{"formula": "amorphous SiO2 bearing 4.1 OH groups per square nanometer", "case": "C atom (in a molecule with no bond to the surface; bonded to 3 H and N; one of 6 alike) of intact adsorbed SiH(NMe2)3, coverage 0.69 per nm²", "xc": "r²SCAN ΔSCF on r²SCAN+rVV10 geometries", "remark": "its lab check passed, but had no case like this; one small patch, and a learned potential made the glass; the surface is metastable, as it has a lower form", "C 1s core ionization energy (relative to the vacuum level of the surface with no adsorbate, calibrated using one experimental peak) [eV]": 291.09}
{"formula": "amorphous Al2O3 bearing 7.2 OH groups per square nanometer", "case": "C atom (bonded to 3 H and Si; one of 3 alike) of intact adsorbed SiMe3F, coverage 0.90 per nm²", "xc": "HSE06 ΔSCF on r²SCAN+rVV10 geometries", "remark": "its lab check passed, but had no case like this; one small patch, and a learned potential made the glass; the surface is metastable, as it has a lower form", "C 1s core ionization energy (relative to the vacuum level of the surface with no adsorbate, calibrated using one experimental peak) [eV]": 290.00}
{"formula": "gaseous imidazole", "case": "C atom (bonded to H and 2 N), isolated molecule", "xc": "HSE06 ΔSCF on r²SCAN+rVV10 geometries", "C 1s core-electron binding energy (CEBE) relative to vacuum after calibration to a single measured line [eV]": 292.00, "carbon 1s core-electron binding energy shift (ΔCEBE) from C bonded to 4 H in gaseous CH4 [eV]": 1.16}
{"formula": "amorphous HfO2 bearing 6.7 OH groups per square nanometer", "case": "C atom (bonded to 3 H and Al; C-Al 1.96 Å) of intact adsorbed AlMe3, coverage 0.84 per nm²", "xc": "PBEsol ΔSCF on r²SCAN+rVV10 geometries", "remark": "its lab check passed, but had no case like this; one small patch, and a learned potential made the glass; a bond of the surface opens", "C 1s core ionization energy (relative to the vacuum level of the surface with no adsorbate, calibrated using one experimental peak) [eV]": 287.81}
{"formula": "bare Mo(110)", "case": "C atom (bonded to 2 H and 2 C) of intact adsorbed EtCOOH, coverage 0.89 per nm²", "xc": "PBEsol ΔSCF on r²SCAN+rVV10 geometries", "remark": "its lab check passed, but had no case like this", "binding energy of the C 1s photoemission line (zero at the Fermi level, calibrated using one measured line) [eV]": 285.24}
{"formula": "Ru(0001)-(1×1)-H with H in all fcc hollows", "case": "C atom (in C5H9N2, which has no bond to the surface; bonded to 3 H and N; one of 2 alike) of reacted 1,3-dimethylimidazol-2-ylidene (turned into C5H9N2 (with H from the slab, with no bond to the surface)), coverage 0.99 per nm²", "xc": "RPBE ΔSCF on r²SCAN+rVV10 geometries", "remark": "its lab check passed, but had no case like this; other products may be lower; the hole is probably overscreened in this small cell; a charge-transfer final state, so the main line may lie higher", "binding energy of the C 1s photoemission line (zero at the Fermi level, calibrated using one measured line) [eV]": 287.28}
{"formula": "bare Cu(111) surface", "case": "C atom (in C6H6N; bonded to H and 2 C, and to Cu of the surface) of the adsorbed product of the step aniline → NHPh* + H* (aniline dissociates at a bond to H), coverage 1.14 per nm²", "xc": "r²SCAN ΔSCF on r²SCAN+rVV10 geometries", "remark": "its lab check passed, but had no case like this; the product may have lower forms", "binding energy of the C 1s photoemission line (zero at the Fermi level, calibrated using one measured line) [eV]": 284.27}
{"formula": "bare NiSi(010), in the setting Pnma, whose b is the shortest axis", "case": "C atom (bonded to 3 F and C; one of 2 alike) of intact adsorbed hexafluoroacetylacetone (enol), coverage 0.89 per nm²", "xc": "r²SCAN ΔSCF on r²SCAN+rVV10 geometries", "remark": "its lab check passed, but had no case like this; the thin slab distorts; the surface is metastable, as it has a lower form", "binding energy of the C 1s photoemission line (zero at the Fermi level, calibrated using one measured line) [eV]": 291.87}
{"formula": "bare Co(0001) surface", "case": "C atom (bonded to H and 2 O) of intact adsorbed HCOOH, coverage 1.19 per nm²", "xc": "r²SCAN ΔSCF on r²SCAN+rVV10 geometries", "binding energy of the C 1s photoemission line (zero at the Fermi level, calibrated using one measured line) [eV]": 287.28}
{"formula": "bare RuAl(110)", "case": "C atom (in C12H13Ru; bonded to H, 2 C and Ru; one of 5 alike) of reacted (benzene)(1,3-cyclohexadiene)ruthenium (split into C12H13Ru (on Al and Ru) and H (on Ru)), coverage 1.00 per nm²", "xc": "RPBE ΔSCF on r²SCAN+rVV10 geometries", "remark": "its lab check passed, but had no case like this; other products may be lower", "binding energy of the C 1s photoemission line (zero at the Fermi level, calibrated using one measured line) [eV]": 284.22}
{"formula": "bare Ir(111)", "case": "C atom (bonded to 2 H, C and Al, and to Ir of the surface) of intact adsorbed AlEt3, coverage 0.98 per nm²", "xc": "r²SCAN ΔSCF on r²SCAN+rVV10 geometries", "remark": "its lab check passed, but had no case like this; partly dissociated, with a bond stretched by over 18%", "binding energy of the C 1s photoemission line (zero at the Fermi level, calibrated using one measured line) [eV]": 283.97}
{"formula": "bare Rh(111) surface", "case": "C atom (bonded to 2 H, C and S) of intact adsorbed BuSH, coverage 1.01 per nm²", "xc": "r²SCAN ΔSCF on r²SCAN+rVV10 geometries", "remark": "its lab check passed, but had no case like this; at best metastable, as a reacted form is lower", "binding energy of the C 1s photoemission line (zero at the Fermi level, calibrated using one measured line) [eV]": 285.02}